DFT results

[r2SCAN on HSE06 geometries] β-Ga₂O₃ (C2/m), Be-Li pair (Be_Ga–Liᵢ), charge +1, spin 1/2, on the Ga site with 4 O at a mean 1.84 Å, about Cs symmetry, nucleus: Li with 4 O at 1.78 to 1.97 Å, 1 Be at 2.34 Å and 1 Ga at 2.36 Å, part of the defect, 1.97 Å from the atom with the most spin: isotropic HFCC of ⁷Li = -2.22 MHz, anisotropic ⁷Li hyperfine constant b (A∥ = a + 2b) = 2.55 MHz, CQ(⁷Li) = -0.16 MHz, spin density integrated over the atom's Voronoi cell = -0.003 electrons